Compound  Symmetry  Method  Remark  Result
ScCuTe2  P3m1  r2SCAN  -  unit-cell parameter a 4.213 angstrom; c lattice constant 6.771 angstrom; density 5.803 g/cm^3; nearest-neighbor distance averaged over all atoms 2.654 angstrom; shortest interatomic distance 2.570 angstrom
Mg₂Sn₃Ge₃O₈  Pm  PBE  doubtful: it includes the strain energy of another functional's geometry  mixing enthalpy with respect to P21/m MgSn₃O₄ and P21/m MgGe₃O₄ 5.372 meV per atom